Mg2MnPd5 (space group Pbam) | r²SCAN with spin–orbit coupling | magnetic anisotropy constant 0.028 MJ/m³ | magnetic anisotropy energy 0.021 meV per magnetic atom